Simulation summary

1. diffusion of the pair of substitutional Cu and a vacancy on Rh sites along the Σ5 (310)[001] symmetric tilt grain boundary in CsCl-type RhAl: DFT-PBEsol (remark: not checked against measurements) point-defect segregation energy from bulk RhAl (negative if exothermic) -1.34 eV